Simulation summary

crystal & system & method & remark & segregation energy from a substitutional site in bulk TiSi2 (negative if bound) (most stable site) [eV] \\
\hline
Mo on the Ti site at the (131) twin boundary in C54 TiSi$_2$ & solute coverage of one atom per 0.73 nm², a < b < c setting & PBEsol & not checked against measurements & 0.09 \\
Ni in place of Si at the coincidence-lattice heterointerface of C54 TiSi$_2$(001) and Si-terminated 3C-SiC(111) & solute coverage of one atom per 0.59 nm², surface unit cells matched 3:7, relative rotation 10.7°, 1.6% and 1% strain on SiC, a < b < c setting & PBEsol & not checked against measurements; an idealized interface, with no sites tried inside the SiC & -2.34 \\